Computed values

HSE06 gives a single Si vacancy in the near-interface region of Si<sub>4</sub>O<sub>5</sub>N<sub>2</sub> on (001)-oriented Si (3.4 Å into the Si from interface 1, at a site bonded to 4 Si) (remark: one site in one model; one charge is only metastable; a nearby site is lower; a lower state of another sort isn't counted; this method missed its lab check) a vertical CTL (+2 → +1) referenced to the Si VBM of 0.03 eV, a structural relaxation energy after vertical charging, q = +2 to q = +1 of 0.17 eV and a mass-weighted atomic displacement on charge capture or emission, ΔQ (+2/+1) of 2.7 amu^½ Å.